β-silicon nitride (P6₃/m), substitutional Ag impurity at the Si site, charge -1, spin 1, about Cs symmetry, nucleus: Si with 4 N at 1.64 to 1.75 Å, 3.0 Å from the atom with the most spin, mean of 2 alike by r2SCAN on HSE06 geometries (remark: the isotropic part lacks core polarization) => ²⁹Si isotropic hyperfine coupling constant 4.04 MHz, axial component b of the ²⁹Si hyperfine tensor (A∥ = a + 2b) -0.31 MHz
second transition state in the aqueous cleavage of the Si-H bond of SiH2(NH2)-H (a cluster model of hydrogen-rich nitride or polysilazane) by HF2⁻, 3 further explicit waters, etchant at 1 mol/L, associative path; at this point: Si-F forms by ωB97M-V/SMD//B3LYP-D4 => Wiberg bond order between the central Si and the leaving H 0.84, IAO charge on the central Si atom 1.04 e, leaving-hydrogen IAO charge -0.24 e, Wiberg index of the developing Si···F bond 0.16
amorphous HfO₂ bearing 6.7 fluorine atoms per square nanometer, C atom (in CHO2; bonded to H and 2 O) of reacted HCOOH (split into CHO2 (on Hf) and H (on O)), at a coverage of 0.84/nm² by HSE06 ΔSCF on r2SCAN+rVV10 geometries (remark: its lab check passed, but had no case like this; one small patch, and a learned potential made the glass; the surface is metastable, as it has a lower form; other products may be lower; less sure, as electrons probably drifted into a level that the hole pulls down) => C 1s core-level binding energy (CLBE, from the surface's pre-adsorption vacuum level, aligned to one measured peak) 294.41 eV
underdense amorphous InGaZnO₄ of density 5.53 g/cm³, Ga atom (bonded to 4 O; to 5 O without the defect; 2.44 Å from the defect) at an O vacancy with one H 4.3 Å away (charge +1; as H on metal; the missing O was bonded to 3 Ga and 1 Zn; the metals nearest to the vacant site are Ga at 2.1 Å, Zn at 2.2 Å, Ga at 2.4 Å, Ga at 2.5 Å and Ga at 3.1 Å) by HSE06 on r2SCAN geometries (remark: such values missed their lab check; a learned potential made the glass; the structure isn't a minimum in HSE06) => C_Q (e²qQ/h) of ⁷¹Ga -16.7 MHz
alpha-cristobalite SiO₂ (101) surface carrying 4.9 × 10¹⁴ single silanols/cm², band of the antisymmetric C-H stretch of CH3 bonded to Si (6 modes per cell) at the reacting site before the step O-SiMe3* + ZrCl4 → O-ZrCl3* + SiMe3Cl (earlier: SiMe3(NMe2) binds at O-H and loses NMe2 as HNMe2), 1.6 nm² per periodic cell by rev-vdW-DF2 (remark: not checked against measurements) => per-cell infrared absorption intensity for light polarized normal to the surface 14 km/mol
Ru(0001) surface with a 1/4 ML p(2×2) oxygen adlayer in hcp hollow sites, Si atom (bonded to O and 3 C) of intact adsorbed SiMe3(OH), at a coverage of 0.99/nm² by RPBE ΔSCF on r2SCAN+rVV10 geometries (remark: its lab check passed, but had no case like this; the hole is probably overscreened in this small cell) => Si 2p3/2 BE (vs. E_F, one-point calibration to experiment) 101.14 eV
hydroxylated (0001) surface of α-Al₂O₃ with a bridging OH density of 15.3 nm⁻², O atom (in CH3AlClO3; bonded to O and Al; accepting an H bond from O) of the adsorbed product of the step O-AlMeCl* + O3 → O-AlCl(OOOMe)* (earlier: AlMe2Cl monomer binds at O-H and loses Me as CH4), at a coverage of 0.73/nm² by HSE06 ΔSCF on r2SCAN+rVV10 geometries (remark: not checked against measurements; the product may have lower forms; less sure, as electrons probably drifted into a level that the hole pulls down) => O 1s binding energy minus that of O bonded to O in gaseous O₃ -5.59 eV
the product complex of the gas-phase ligand exchange MoF5 + Al(N(CH3)2)3 → Mo(N(CH3)2)F4 + Al(N(CH3)2)2F, doublet by PW6B95-D3(BJ)//ωB97X-D3(BJ) (remark: not checked against measurements) => ΔH_298 with respect to the isolated reactants -334.6 kJ/mol
H₃O⁺-assisted Si–C bond cleavage by HF in the low-k organosilicate cluster model Si(OSiH₃)₂(OH)-CH₃ in aqueous solution, 3 additional explicit water molecules, 1 M preassociated etchant, associative pathway by ωB97M-V/SMD//B3LYP-D4 (remark: this method missed its lab check) => electronic energy ΔE of the prereaction complex referenced to the free reactants -40.0 kJ/mol, ΔE_el(separated reactants → TS1, Si–F formation + 3 H transfers) 1.7 kJ/mol, E_el(adduct intermediate) − E_el(separated reactants) -42.4 kJ/mol, E_el(TS2, Si–C breaking and 2 H transfers) − E_el(separated reactants) 102.5 kJ/mol, ΔE_elec of the product complex vs. separated reactants -149.1 kJ/mol
monoclinic zirconium dioxide (P2₁/c), substitutional Cd impurity at the Zr site, charge -1, spin 1/2, about C1 symmetry, nucleus: Cd with 7 O at 2.16 to 2.48 Å, part of the defect, 2.48 Å from the atom with the most spin by r2SCAN on HSE06 geometries (remark: this charge is never the stable one; the isotropic part lacks core polarization) => ¹¹¹Cd isotropic hyperfine coupling constant 131 MHz, axial hyperfine parameter b of ¹¹¹Cd (defined by A∥ = a + 2b) -12.3 MHz
4H-silicon carbide (P6₃mc), substitutional S impurity at the C site complexed with a substitutional vanadium impurity at the Si site, 4H polytype, charge +2, spin 1/2, on the quasi-cubic site of C and the quasi-cubic site of Si, about Cs symmetry, nucleus: Si with 4 C at 1.87 to 1.90 Å, 3.19 Å from the atom with the most spin, mean of 2 alike by DFT-HSE06 (remark: the isotropic part lacks core polarization) => ²⁹Si isotropic hyperfine coupling constant -7.68 MHz, axial component b of the ²⁹Si hyperfine tensor (A∥ = a + 2b) -0.61 MHz
bare Ir(111), surface Ir atom (bonded to 9 Ir, and to N of the adsorbate; 0.1 Å above the adsorbate-free surface's top heavy atom; one of 3 alike) beside the adsorbed product of the step Ta(NMe2)5 → Ta(NMe2)4* + NMe2*, coverage 0.98 per nm² by PBEsol ΔSCF on r2SCAN+rVV10 geometries (remark: its lab check passed, but had no case like this; the product may have lower forms) => Ir 4f7/2 BE (vs. E_F, one-point calibration to experiment) 60.70 eV, binding energy offset of the iridium 4f7/2 photoemission peak from the substrate's own peak -0.10 eV